Crystal & Symmetry & Method & Density of states at the Fermi level [per eV per atom] \\
\hline
radium strontium protactinium oxide (Ra$_2$SrPaO$_6$) & No. 12 & r2SCAN & 0.37 \\
intermetallic Cr$_2$NiIr$_9$ & No. 123 & r2SCAN & 0.82 \\
intermetallic ThFe$_2$Al$_{10}$ & No. 63 & r2SCAN & 0.21 \\
calcium zinc silicide (Ca$_2$ZnSi) & No. 11 & r2SCAN & 0.12 \\